[DFT (r2SCAN)] tetragonal Ti2TaSi2 [P4/mbm]: plasma frequency = 3.46 eV, RMS Fermi velocity = 4.11 ×10⁵ m/s, resistivity–mean free path product (ρλ) = 17.9 ×10⁻¹⁶ Ω m², minimum plasma energy ħω_p = 3.11 eV, maximum Drude plasma frequency = 4.05 eV, ρλ product along the best axis = 12.2 ×10⁻¹⁶ Ω m²